Simulation summary

Calculations on C21H16OS (P-1) with r²SCAN+rVV10 yield a VB1–VB2 splitting of 0.13 eV.

Calculations on GdTa3O9 (P21/m) with r2SCAN yield a Néel temperature of 0.42 K, a mean-field estimate of the ordering temperature of 2.0 K, a θCW of -1.8 K, a magnon energy bandwidth of 0.16 meV and a maximum magnon velocity v_max of 0.080 km/s.

Calculations on Y8Sn3AsTe4 (R-3m) with r²SCAN+rVV10 yield a first-neighbor distance r(Y–As) of 2.95 angstrom, a first-neighbor distance r(Y–Sn) of 3.01 angstrom and a first-neighbor distance r(Y–Te) of 3.13 angstrom.

With r²SCAN+rVV10 shifted to the HSE06 gap, we obtain for FrHgPuSe3 (Cmcm) a theoretical absorption onset relative to the band gap of 0.15 eV, a lowest photon energy with direct absorption coefficient α_dir ≥ 10 μm⁻¹ of 2.22 eV, a direct-transition absorption coefficient α(589 nm) of 2.2 per μm and a theoretical maximum power conversion efficiency of a 0.5 μm thick solar cell from direct absorption of 23.7 %.

Calculations on Sc4TeSe (P21/m) with r2SCAN yield an average volume per atom of 22.2 A^3/atom.

With r2SCAN, we obtain for Y4AgGa12 (Im-3m) (remark: metallic, and in good metals electrons carry most of the heat) a bulk-to-shear modulus ratio of 1.70, a compressional wave velocity of 4.63 km/s, a shear sound velocity of 2.66 km/s, an average sound velocity of 2.95 km/s, a Debye temperature of 329 K and a minimal lattice thermal conductivity (k_min) of 0.78 W/m·K.

With HSE06, we obtain for Sr2BiCoO6 (I4/m) a theoretical band gap of 2.01 eV.

With r²SCAN+rVV10, we obtain for C19H14FN3O3 (P-1) a theoretical band gap of 2.72 eV.

With r2SCAN, we obtain for Ca4PdGe3 (Pmm2) an unscreened Drude plasma frequency ħω_p of 3.07 eV, a lowest principal unscreened plasma frequency of 1.68 eV, a ħω of the lowest plasmon of 12.42 eV, a solar absorptance at zero transmittance of 55 %, a daylight transmittance of a 10 nm film of 30 % and an energy width ΔE of the hyperbolic window of 0.15 eV.

Calculations on Fr2LiGdAt6 (Fm-3m) with r²SCAN+rVV10 yield a net spin moment of 0.00 μB per atom.

With r2SCAN, we obtain for CrCu4Sn (F-43m) a plasma frequency of 3.43 eV, a root-mean-square Fermi velocity of 4.49 ×10⁵ m/s, a resistivity–mean free path product (ρλ) of 20.4 ×10⁻¹⁶ Ω m² and a degree of transport spin polarisation of 70 %.

With r2SCAN, we obtain for RhAu6Zn12 (R-3m) a plasma frequency of 4.69 eV, a root-mean-square Fermi velocity of 8.60 ×10⁵ m/s, a resistivity–mean free path product (ρλ) of 20.8 ×10⁻¹⁶ Ω m², an ωp,min of 3.66 eV, a largest principal plasma frequency of 6.25 eV and a resistivity × MFP along the best axis of 12.8 ×10⁻¹⁶ Ω m².